Simulation summary

formula & space group & system & functional & remark & result & experiment \\
\hline
Ca4AsSbO & I4mm & - & GGA-PBEsol & - & lowest optical phonon at the zone centre (negative if imaginary) 87.95 cm⁻¹ & - \\
ordered Cd0.2Zn0.8Se & R3m & (11-20) slab, 4.1 Å film & rev-vdW-DF2 & doubtful: it includes the strain energy of another functional's geometry & surface energy 0.36 J/m2 & - \\
PtAs2 & P-3m1 & - & r²SCAN & - & density of states within about 0.2 eV of the Fermi level 0.414 states/eV per atom; mean Fermi velocity 10.58 10⁵ m/s & - \\
GaBP2 & P-4m2 & - & r²SCAN & doubtful: the cell and its end members may not have kept one structure & energy of mixing from GaP and BP in the F-43m structure 242.6 meV/atom & - \\
β-HGaO2 & Pmn21 & Mg substitutional on Ga, 1 in 8 & DFT-LDA & doubtful: it includes the strain energy of another functional's geometry & substitution energy 0.59 eV & - \\
Ni7Si4 & P-6m2 & Al substitutional on Si (3-fold site), 25% Al & rSCAN & doubtful: the average over energy may be far from the value at the Fermi level itself, and can even change the other way & density of states within about 0.4 eV of the Fermi level 0.483 states/eV per atom & - \\
TiSiC2 & R3m & - & HSE03 & - & calculated smallest direct gap 2.018 eV & - \\
ordered InP0.5As0.5 & P3m1 & (11-20) slab, 4.3 Å film & HSE03 & - & ionization energy 5.76 eV & - \\
Nb4C3 & R-3m & neutral N interstitial, 28-atom cell & GGA-PBEsol & - & density of states within about 0.4 eV of the Fermi level 0.321 states/eV per atom & - \\
Bi2O2Se & I4/mmm & (101) slab, 3.7 Å film & optB88-vdW & - & ionization energy 5.16 eV & Bi2O2Se (I4/mmm): ionisation energy = 5.1 eV (n-type, valence band level) \\
NiPtMnFe3 & P4mm & (110) slab, 7.2 Å film & GGA-PBEsol & doubtful & density of states within about 0.2 eV of the Fermi level 1.311 states/eV per atom; spin polarisation near the Fermi level -25.68 %; largest spin moment on one atom 3.000 μB & - \\
GaP & - & neutral Ga vacancy, 32-atom cell & PW91 & doubtful: the moment doesn't fit the electron count, so bands are partly filled on this k-mesh & net spin moment of the cell 1.886 μB; largest spin moment on one atom 0.136 μB & - \\
ordered NaTa0.5Nb0.5O3 & R3 & - & GGA-PBE & doubtful & hole mass (harmonic mean over directions) 3.405 m_e & - \\
Al3PAs2 & P3m1 & (11-20) slab, 7.9 Å film & r2SCAN+D3(BJ) & - & ionization energy 5.77 eV & - \\
ordered W0.5Mo0.5O3 & Pmm2 & - & LDA+U & - & volume 13.5 Å³/atom & - \\
WMoSe3Te & P3m1 & Nb substituting for Mo (next to 6 Se), 1 in 6 & PBE0 & - & calculated widest gap near the Fermi level 0.937 eV; calculated gap between filled and empty levels 0.000 eV & - \\
In2AlGaP4 & Cm & - & r²SCAN & - & energy of formation -0.49 eV/atom & - \\
PbAu2BaO4 & C2/m & (010) slab, 5.7 Å film & revPBE & doubtful: it includes the strain energy of another functional's geometry & surface energy 0.37 J/m2 & - \\
InN & - & (11-20) slab, 5.4 Å film & PBE+D3(BJ) & - & ionization energy 5.14 eV & - \\
SnMg2S3 & P-3m1 & (10-10) slab, 16.4 Å film & HSE06@PBE & - & ionization energy 4.39 eV & - \\
RuVN & I-4m2 & - & MACE-MPA-0 (machine-learned potential) & - & energy of formation -0.31 eV/atom & - \\
BiCdO2Cl & - & neutral Cd vacancy in a sheet, 20-atom cell & PBE0@PBE & - & electron affinity 5.41 eV & - \\
ordered In0.25Ga0.25Al0.5P & Cm & (010) slab, 3.9 Å film & r²SCAN & - & ionization energy 6.02 eV & - \\
alpha-GeTe & R3m & - & WC & - & calculated band gap 0.40 eV & optical gap = 0.5 eV \\
ordered GaSb0.5As0.5 & P4mm & - & PBE+D3(BJ) & - & lattice constant a 4.341 Å; lattice constant c 4.663 Å; density 6.350 g/cm³; mean distance to the nearest neighbour 2.669 Å; mean spacing of the layers 4.663 Å & - \\
ordered Cd0.4Zn0.6S0.8Se0.2 & Cm & neutral Zn-on-Cd antisite (next to 3 S and 1 Se), 30-atom cell & GGA-PBEsol & - & calculated widest gap near the Fermi level 0.551 eV; calculated gap between filled and empty levels 0.551 eV & - \\
Al8Cu4NiCoPt2 & Fmm2 & - & r2SCAN+rVV10 & doubtful: it includes the strain energy of another functional's geometry & energy of formation -0.51 eV/atom & - \\
ordered Cd0.5Zn0.5O & P-4m2 & - & GGA-PBEsol & - & lattice constant a 3.354 Å; lattice constant c 4.894 Å & - \\
ordered InTe0.5Se0.5 & Cm & 2D slab, 2 layers & r2SCAN+rVV10 & - & mean electron mass 0.17 m_e & - \\
AlGaSe3 & R3c & - & PET-OMAD-S (machine-learned potential) & - & shear modulus (Hill average) 29.48 GPa; Young's modulus (Hill average) 78.29 GPa; elastic constant C11 127.2 GPa; elastic constant C12 59.15 GPa; elastic constant C13 46.07 GPa; elastic constant C33 125.8 GPa & - \\
rhombohedral MoS2 & - & 2D slab, 1 layer & rev-vdW-DF2 & - & electron affinity 4.39 eV & MoS2 (P63/mmc): electron affinity = 4 eV \\
CrNbLa2Ge6 & P-3m1 & - & SevenNet-0 (machine-learned potential) & - & bulk modulus 92 GPa & - \\